DFT results

With r²SCAN, we obtain for Cu₂ZnGeTeS₃ [Cm] a B0 of 73 GPa.
With r²SCAN, we obtain for ZrWO₄ [I4₁/amd] a B0 of 282 GPa.
With r²SCAN, we obtain for Li5Sn [P6/mmm] a B0 of 24 GPa.
With GGA-PBEsol, we obtain for Pd₃Ge₄ [R3̄m] a B0 of 126 GPa.
Calculations on LiInSi₂O₆ pyroxene with r²SCAN yield a B0 of 113 GPa.
Calculations on PbDy₂Te₄ [P2/m] with r²SCAN yield a B0 of 36 GPa.
With r²SCAN, we obtain for Mg3SeS2 [Cc] a B0 of 56 GPa.
With r2SCAN+rVV10, we obtain for ZrSn₂ [Fddd] a B0 of 99 GPa.
Calculations on TlCuTiS₃ [P2₁/m] with r2SCAN+rVV10 yield a B0 of 48 GPa.
With r2SCAN+rVV10, we obtain for CaTi₂SnO₆ [Pmc2₁] a B0 of 132 GPa.
With r2SCAN+rVV10, we obtain for Os₂Al₃ [I4/mmm] a B0 of 223 GPa.
Calculations on NbNiGe₂ [P4/nmm] with r²SCAN yield a B0 of 164 GPa.